Calculated properties

cubic CrK₂RbH₆ (Fm3̄m, no. 225) by r2SCAN → net magnetization 0.00 μB per atom
rhombohedral ordered Hf₀.₇₅Zr₀.₂₅Nb₂ (R3m, no. 160) by r2SCAN → E_coh with spin-orbit coupling 6.15 eV per atom